First-principles data

Formula, Case, Method, Remark, Result
α-cristobalite SiO2(101) with 4.9 single silanols per nm², "etch step (*O)3Zr(OH) + HCl(g) → (*O)3ZrCl + H2O(g) (HCl replacing OH; Zr in place of the reacting Si atom), 1.63 nm² cell", r²SCAN+rVV10, -, "dipole moment change Δμ_z per cell (z pointing out of the surface, after minus before the step, any volatile product removed) -0.12 e Å"
(111) surface of silicon with every outermost atom terminated by a single hydrogen atom, "etch step (*Si)SiI3 + HF(g) + H2O(g) → *SiH + H2O(g) + SiI3F(g) (HF breaking the last Si-Si back bond, with H2O as the proton's relay), in-plane cell area of 1.15 nm²", r²SCAN+rVV10, the saddle covers only part of the step, "transition-state shift in the cell's outward dipole moment, referenced to the surface before the step 0.22 e Å; Hirshfeld charge on the reacting F atom at the transition state -0.18 e; Hirshfeld charge on the reacting O atom at the transition state -0.08 e"